Computed values

compound  system  method  remark  result
otherwise clean Si(001)-2×1, with its top three layers of Ge  reaction H* + H* → H2(g) (recombinative desorption) at neighbouring atoms of two dimers in one row (Ge-H and Ge-H), A = 2.36 nm² per surface cell  r2SCAN+rVV10  -  TS distance between the two H atoms that become bonded 0.84 Å; TS bond length of the shorter of the two Ge–H bonds that are cleaved 2.08 Å; R(Ge-H) in the transition-state geometry, longer of the two bonds broken 2.10 Å; lower bound on the TS imaginary frequency 85 cm-1
a-SiO2 (4.1 OH/nm²)  reaction O-H* + SiH3(NiPr2) → O-SiH2(NiPr2)* + H2 (first ligand exchange), in-plane supercell area of 1.45 nm²  r2SCAN+rVV10  one patch of a glass that a learned potential made  H-H distance at the transition state (a bond that the reaction forms) 0.84 Å; saddle-point distance R(Si···O) of the bond formed in the reaction 2.32 Å; saddle-point distance R(O···H) of the bond broken in the reaction 1.55 Å; saddle-point distance R(Si···H) of the bond broken in the reaction 1.79 Å; TS imaginary frequency (lower bound) 561 cm-1